Simulation summary

r²SCAN gives C11b MoSi2 (112)[1-10] symmetric tilt grain boundary containing interstitial F (most favorable interstitial site, 1 solute per 0.82 nm² of boundary) (remark: not checked against measurements) a segregation energy from an interstitial site in bulk MoSi2 (negative if bound) of -3.12 eV.
r²SCAN gives interstitial C at the coincidence interface of tetragonal MoSi2(110) with β-Si3N4(0001) (one solute per 0.53 nm² of interface, lattice-matched at 3:1 surface cells with a 29.9° twist, mismatch strain of 3.1% and 2.8% taken up by Si3N4) (remark: not checked against measurements; an idealized interface, with no sites tried inside the Si3N4) a segregation energy from an interstitial site in bulk MoSi2 (negative if bound) (most stable site) of -4.98 eV.